isolated slab with 6 metal-atom layers built from bulk P42/nmc HfO$_{2}$ in the (101) orientation, indexing cell 3.6 × 3.6 × 5.2 Å, adsorbates: none, defects per 45 Å² cell: 2 Sm_Hf and 1 V_O, dopant location: middle layers by one-shot HSE06 on r2SCAN+rVV10 orbitals and geometries (remark: not checked against measurements; the doped film is only metastable) -> solution energy (taking up bixbyite Sm2O3 and giving off monoclinic HfO2) -0.206 eV per Sm